Ru (P63/mmc), Li on Ru's site at the coherent twin boundary on (10-12); PBEsol on r2SCAN geometries (remark: not checked against measurements; the reference site may not be converged); E_seg at the tighter in-plane site of the fault, negative for binding: -0.619 eV
tantalum disilicide (P6222), In substituting for Si at the (0001) stacking fault, one half-crystal displaced by 1/6[2-1-10] relative to the other; r²SCAN (remark: not checked against measurements); segregation energy at the site closest to the fault plane (negative = bound): -0.082 eV; segregation energy at the lowest-energy site near the fault (negative = bound): -0.163 eV; change in fault energy per 1% of sites, estimated for a dilute random solid solution: 5.3 mJ/m²
one tungsten atom incorporated on the silicon sublattice of CoSi at 3.0 Å below the Co/Si-terminated (100) face; BEEF-vdW on rescaled rev-vdW-DF2 geometries (remark: the same calculation in rev-vdW-DF2 missed its lab check on pure metals); segregation energy E_seg with respect to the same type of site at a depth of 4.4 Å (negative if this site is favoured): -0.05 eV
GaP (F-43m), Ge on P's site at the antiphase boundary on (110), after sliding sideways from the ideal structure, charge -1; HSE06 on r2SCAN geometries (VASP) (remark: not checked against measurements; the reference site may not be converged); segregation energy at the site closest to the fault plane (negative = bound): -0.410 eV